First-principles data

Task: estimate the rev-vdW-DF2 result for one Sc atom on suspended single-layer 1H-TaS₂ with one O substituting for S on the upper side (at the transition state for passing through).
Answer: shortest scandium–tantalum distance 2.79 angstrom and energy penalty for distorting the sheet 5.38 eV